Computed values

Crystal; Space group; Case; Theory; Remark; Result
TaTi2C3; Immm; +2.25% shear strain between [001] and [100]; vdW-DF; -; D(E) averaged from about 0.2 eV below to about 0.2 eV above E_F 0.275 states/eV per atom
monoclinic Ni2InSb; P2_1; -; LDA; -; D(E) averaged from about 0.2 eV below to about 0.2 eV above E_F 0.475 states/eV per atom
WPt2Se6; -; two-dimensional (2D) nanosheet; GGA-PBE; doubtful: the average over energy may be far from the value at the Fermi level itself, and can even change the other way; D(E) averaged from about 0.2 eV below to about 0.2 eV above E_F 0.669 states/eV per atom
hcp Cu; -; -; LDA; -; "D(E) averaged from about 0.2 eV below to about 0.2 eV above E_F 0.320 states/eV per atom; avg. Fermi velocity v_F 10.12 10⁵ m/s"
hexagonal Ti6BSi2; P-62m; -; revPBE; -; D(E) averaged from about 0.2 eV below to about 0.2 eV above E_F 0.656 states/eV per atom
monoclinic CoNiAu2Sn4; P2/m; -; r²SCAN; -; D(E) averaged from about 0.2 eV below to about 0.2 eV above E_F 0.451 states/eV per atom
cubic Mn3Ni; Pm-3m; -; r²SCAN; doubtful; "D(E) averaged from about 0.2 eV below to about 0.2 eV above E_F 1.232 states/eV per atom; avg. Fermi velocity v_F 2.919 10⁵ m/s"
hexagonal ReB2; -; -; TPSS; -; D(E) averaged from about 0.2 eV below to about 0.2 eV above E_F 0.216 states/eV per atom
TlAuAs2; P4/mmm; -; GGA-PBEsol; -; "D(E) averaged from about 0.2 eV below to about 0.2 eV above E_F 0.397 states/eV per atom; avg. Fermi velocity v_F 8.059 10⁵ m/s"
trigonal ordered Ta0.5Nb0.5N; P-3m1; -; r²SCAN; -; D(E) averaged from about 0.2 eV below to about 0.2 eV above E_F 0.173 states/eV per atom
orthorhombic CoFePtNi; Pmmm; -; GGA-PBE; -; "D(E) averaged from about 0.2 eV below to about 0.2 eV above E_F 0.676 states/eV per atom; spin polarization near E_F -53.79 %; maximum spin magnetic moment on a single atom 2.891 μB"
ordered FeSe0.5Te0.5; -; two-dimensional (2D) nanosheet; GGA-PBEsol; doubtful; "D(E) averaged from about 0.2 eV below to about 0.2 eV above E_F 0.496 states/eV per atom; spin polarization near E_F -30.86 %"
InScN2; P4/mmm; on the lattice of YScN2; RPBE; doubtful; D(E) averaged from about 0.2 eV below to about 0.2 eV above E_F 0.012 states/eV per atom
orthorhombic ordered Ga0.125Al0.875; Cmmm; under uniaxial strain of -2% in the [010] direction; GGA-PBEsol; -; D(E) averaged from about 0.2 eV below to about 0.2 eV above E_F 0.414 states/eV per atom
TiTaGe2; R-3m; -; GGA-PBE; -; "D(E) averaged from about 0.2 eV below to about 0.2 eV above E_F 0.616 states/eV per atom; avg. Fermi velocity v_F 3.983 10⁵ m/s; orientationally averaged unscreened plasma frequency 4.122 eV; bare in-plane plasma frequency ω_p,ab 4.245 eV; Drude plasma energy ħω_p along the c axis 3.865 eV; direction-averaged ρλ 13.52 10⁻¹⁶ Ω m²"
tetragonal W2B; I4/mcm; -; r²SCAN; -; D(E) averaged from about 0.2 eV below to about 0.2 eV above E_F 0.530 states/eV per atom